{"formula": "CdHgSSe", "sg": "#156", "xc": "PET-OMat-S (machine-learned potential)", "isotropic shear modulus μ (Hill approximation) [GPa]": 14.95, "polycrystalline Young's modulus (Hill) [GPa]": 40.53, "elastic modulus C11 [GPa]": 67.12, "elastic modulus C12 [GPa]": 39.61, "elastic modulus C13 [GPa]": 32.14, "elastic modulus C33 [GPa]": 79.70}
{"formula": "Sc4HfCd5", "sg": "#123", "xc": "MACE-MPA-0 (machine-learned potential)", "isotropic shear modulus μ (Hill approximation) [GPa]": 31.56, "polycrystalline Young's modulus (Hill) [GPa]": 82.51, "elastic modulus C11 [GPa]": 86.00, "elastic modulus C12 [GPa]": 64.92, "elastic modulus C13 [GPa]": 63.39, "elastic modulus C33 [GPa]": 85.93}
{"formula": "PtCuAl6", "sg": "P4/mmm", "xc": "EAM (force field)", "isotropic shear modulus μ (Hill approximation) [GPa]": 43.37, "polycrystalline Young's modulus (Hill) [GPa]": 113.2, "elastic modulus C11 [GPa]": 145.3, "elastic modulus C12 [GPa]": 79.21, "elastic modulus C13 [GPa]": 75.32, "elastic modulus C33 [GPa]": 124.1}
{"formula": "Ti4C3Sb", "sg": "#166", "xc": "PET-OMAD-S (machine-learned potential)", "isotropic shear modulus μ (Hill approximation) [GPa]": 98.55, "polycrystalline Young's modulus (Hill) [GPa]": 249.2, "elastic modulus C11 [GPa]": 318.5, "elastic modulus C12 [GPa]": 114.2, "elastic modulus C13 [GPa]": 94.75, "elastic modulus C33 [GPa]": 340.9}
{"formula": "ZrTaFe3Co", "sg": "#160", "xc": "PET-OMat-S (machine-learned potential)", "isotropic shear modulus μ (Hill approximation) [GPa]": 64.14, "polycrystalline Young's modulus (Hill) [GPa]": 165.3, "elastic modulus C11 [GPa]": 223.8, "elastic modulus C12 [GPa]": 78.45, "elastic modulus C13 [GPa]": 83.91, "elastic modulus C33 [GPa]": 233.1}
{"formula": "IrPd3", "sg": "#221", "case": "lattice parameters set to IrRh3 values", "xc": "SOGGA", "isotropic shear modulus μ (Hill approximation) [GPa]": 123.4, "polycrystalline Young's modulus (Hill) [GPa]": 329.9, "elastic modulus C11 [GPa]": 436.1, "elastic modulus C12 [GPa]": 285.5, "elastic modulus C44 [GPa]": 171.9, "Poisson's ratio (Hill)": 0.336}
{"formula": "BaSrCaLaTe4", "sg": "#10", "xc": "PET-OMat-S (machine-learned potential)", "isotropic shear modulus μ (Hill approximation) [GPa]": 20.49, "polycrystalline Young's modulus (Hill) [GPa]": 52.09, "Poisson's ratio (Hill)": 0.272, "polycrystalline longitudinal sound velocity [km s⁻¹]": 3.555, "isotropic aggregate VS [km s⁻¹]": 1.991, "θD from elastic constants [K]": 198.5}
{"formula": "LaDyNi4Ga2", "sg": "#187", "xc": "PET-OMat-S (machine-learned potential)", "isotropic shear modulus μ (Hill approximation) [GPa]": 36.38, "polycrystalline Young's modulus (Hill) [GPa]": 96.01, "elastic modulus C11 [GPa]": 175.8, "elastic modulus C12 [GPa]": 80.05, "elastic modulus C13 [GPa]": 49.95, "elastic modulus C33 [GPa]": 115.1}
{"formula": "SrCaAu2In8", "sg": "#25", "xc": "PET-OMat-S (machine-learned potential)", "isotropic shear modulus μ (Hill approximation) [GPa]": 5.76, "polycrystalline Young's modulus (Hill) [GPa]": 16.45, "Poisson's ratio (Hill)": 0.428, "polycrystalline longitudinal sound velocity [km s⁻¹]": 2.473, "isotropic aggregate VS [km s⁻¹]": 0.878, "θD from elastic constants [K]": 99.40}
{"formula": "CaTiCl6", "sg": "#148", "xc": "PET-OMat-S (machine-learned potential)", "isotropic shear modulus μ (Hill approximation) [GPa]": 10.55, "polycrystalline Young's modulus (Hill) [GPa]": 25.08, "elastic modulus C11 [GPa]": 24.65, "elastic modulus C12 [GPa]": 1.26, "elastic modulus C13 [GPa]": 10.48, "elastic modulus C33 [GPa]": 33.15}
{"formula": "PtZr3S6Se2", "sg": "#166", "xc": "vdW-DF2", "isotropic shear modulus μ (Hill approximation) [GPa]": 21.91, "polycrystalline Young's modulus (Hill) [GPa]": 55.39, "elastic modulus C11 [GPa]": 73.17, "elastic modulus C12 [GPa]": 23.40, "elastic modulus C13 [GPa]": 21.22}
{"formula": "BaSrRhH5", "sg": "#44", "xc": "SevenNet-l3i5 (machine-learned potential)", "isotropic shear modulus μ (Hill approximation) [GPa]": 18.21, "polycrystalline Young's modulus (Hill) [GPa]": 47.38, "Poisson's ratio (Hill)": 0.301, "polycrystalline longitudinal sound velocity [km s⁻¹]": 3.748, "isotropic aggregate VS [km s⁻¹]": 2.000, "θD from elastic constants [K]": 268.7}